Simulation summary

Ag solutes at the coherent Σ3 (112) twin, tilt axis [1-10], in bcc W, substituting for W, 8.13 solute atoms per nm² by DFT (r2SCAN) (remark: the solute changed the boundary's structure) => minimum Ag-W distance 2.73 Å, minimum Ag–Ag separation 2.74 Å, net atomic charge of the Ag solute from Bader analysis -0.39 e, segregation-induced normal expansion of the grain boundary, relative to the undecorated boundary 0.09 Å